A V_Si center in monoclinic SnSiSe3 in P21/c was studied in DFT-HSE06 (remark: further charges may be stable), where its transition level above valence band (+2/0) equals 0.29 eV, its transition level below conduction band (+2/0) equals 1.92 eV, its transition level above valence band (0/-2) equals 0.51 eV, its transition level below conduction band (0/-2) equals 1.70 eV, its transition level above valence band (-2/-4) equals 1.78 eV and its transition level below conduction band (-2/-4) equals 0.43 eV. Within r²SCAN with HSE06 band edges, a C_P center in tetragonal BeCdGe2P4 in I-4 is found to have a transition level above valence band (0/-1) of 0.04 eV and a transition level below conduction band (0/-1) of 1.68 eV. Within r²SCAN+rVV10 with HSE06 band edges, a F_S center in monoclinic MgPSeS2 in C2/m is found to have a transition level above valence band (+1/0) of 0.84 eV, a transition level below conduction band (+1/0) of 2.61 eV, a transition level above valence band (0/-1) of 1.24 eV and a transition level below conduction band (0/-1) of 2.21 eV. Within DFT-HSE06, a Fe_Zr center in hexagonal Zr2N2Se in P63/mmc (remark: further charges may be stable) is found to have a transition level above valence band (-1/-2) of 1.15 eV and a transition level below conduction band (-1/-2) of 0.00 eV. Within r²SCAN with HSE06 band edges, an Al_Be center in monoclinic Be2Si2As3P in C2 is found to have a transition level above valence band (+1/0) of 1.55 eV and a transition level below conduction band (+1/0) of 0.05 eV. Mg on Hf's site next to Si on Hf's site in monoclinic HfO2 in P21/c was studied in PBE0 (remark: some electrons of Mg_Hf–Si_Hf(-3) may be the host's own; some electrons of Mg_Hf–Si_Hf(-4) may be the host's own; Mg_Hf–Si_Hf(-4) may not be converged), where its transition level above valence band (-3/-4) equals 6.01 eV. A V_O center in sodalite-type C4A3 (site at 0 0 0, multiplicity 2, Wyckoff letter a) was studied in r²SCAN with HSE06 band edges (remark: further charges may be stable), where its transition level above valence band (+2/+1) equals 1.69 eV, its transition level below conduction band (+2/+1) equals 3.88 eV, its transition level above valence band (+1/0) equals 3.80 eV and its transition level below conduction band (+1/0) equals 1.76 eV. Within DFT-HSE06, a F_S center in tetragonal DyPS4 in I41/acd (on the 32g position, fractional coordinates 0.09, 0.11, 0.0) (remark: 4f levels left out) is found to have a transition level above valence band (+1/-1) of 1.81 eV and a transition level below conduction band (+1/-1) of 1.40 eV. A Co_Sn center in orthorhombic Cs2CdSn3Se8 in P212121 (site at 0.23 0.43 0.98, multiplicity 4, Wyckoff letter a) was studied in DFT-HSE06, where its transition level above valence band (0/-1) equals 0.60 eV, its transition level below conduction band (0/-1) equals 1.42 eV, its transition level above valence band (-1/-2) equals 1.36 eV and its transition level below conduction band (-1/-2) equals 0.65 eV. Within r²SCAN with HSE06 band edges, Mg on Al's site in MgAl2TiO6 in R3 (site 3a at 0 0 0.71) (remark: further charges may be stable) is found to have a transition level above valence band (0/-1) of 1.25 eV and a transition level below conduction band (0/-1) of 3.99 eV. Within DD-RSH-CAM, a F_O center in anti-CdCl2-type dicesium oxide in R-3m is found to have a transition level above valence band (+1/0) of 3.38 eV and a transition level below conduction band (+1/0) of 0.05 eV. Ti on Ta's site in LaTaO4 in Cmc21 was studied in r²SCAN with HSE06 band edges (remark: further charges may be stable; The perfect crystal gains by a distortion that a defect or a carrier set off in another calculation, so it is probably unstable at 0 K, and these numbers are for the undistorted form), where its transition level above valence band (+3/+1) equals 0.93 eV, its transition level below conduction band (+3/+1) equals 3.98 eV, its transition level above valence band (+1/-1) equals 1.25 eV and its transition level below conduction band (+1/-1) equals 3.67 eV.